DFT results

We ran r2SCAN on cleavage fracture on (210) planes in cubic ZrN [#225] (cut between atomic planes 1.03 Å apart, with Zr and N outermost on both sides) and found that its surface broken bond density Db is 25.5 per nm² and its P-wave modulus perpendicular to the plane is 488 GPa.